Simulation summary

crystal; space group; case; functional; result
Ba₂CdTe₂F₂; P4̄m2, tetragonal; with the lattice vectors of Ba₂ZnTe₂F₂; PBE0; calculated Eg^dir 3.398 eV
InB4As5; Imm2; -; PET-MAD-S 1.6 (machine-learned potential); volume 15.9 A^3/atom
ordered K₀.₅Na₀.₅CdBi; P4mm, tetragonal; -; DFT-PBEsol; "elastic tensor component C44 6.57 GPa; Poisson's ratio (Voigt–Reuss–Hill average) 0.315; polycrystalline longitudinal elastic wave velocity vl 2.316 km s⁻¹; polycrystalline shear wave velocity 1.205 km s⁻¹; ΘD (elastic) 127.9 K"
Ca₃TaO₄; P2/c, monoclinic; -; hybrid DFT (HSE06); volume 12.5 A^3/atom